| Formula | Case | Method | Remark | Segregation energy from its most stable site in bulk Mo (negative if bound) (most stable site) [eV] |
|---|---|---|---|---|
| B at the Σ11 (113)[1-10] symmetric tilt grain boundary in bcc Mo | 1.01 solute atoms per nm² | RPBE | the same calculation in r2SCAN missed its lab check | -3.46 |